Crystal; Space group; Case; Functional; Result
RhAsS; P213; -; PET-MAD-S 1.6 (machine-learned potential); volume 16.3 Å³/atom
In2MnZnF6; Fm-3m; biaxially strained by -2% in the (110) plane; DFT-r2SCAN; lowest optical phonon at the zone centre (negative if imaginary) -42.07 cm⁻¹
Ca3SnS4; P4/mmm; under an applied pressure of 6 GPa; DFT-PBEsol; calculated band gap 0.00 eV
TiNi2Pb; Fm-3m; with the lattice vectors of TiNi2Sn; DFT-r2SCAN; "density of states within about 0.2 eV of the Fermi level 0.571 states/eV per atom; mean Fermi velocity 3.566 10⁵ m/s; largest spin moment on one atom 0.000 μB"